alpha-Al2O3 in R-3c, Si on Al's site next to interstitial H, net spin 0 μB at charge +2 and 1 μB at charge +1
functional: DFT-HSE06
remark: it has rearranged away from the named sites; one charge is never the lowest (negative U); the pair isn't bound at some charges
ΔQ (+2/+1): 2.18 amu^½ Å
largest atomic displacement between the +2 and +1 charge states: 1.02 angstrom

zinc-blende InP in F-43m, Sb on In's site, net spin 0 μB at charge +2 and 1 μB at charge +1
functional: DD-r²SCAN
ΔQ (+2/+1): 1.90 amu^½ Å
largest atomic displacement between the +2 and +1 charge states: 0.11 angstrom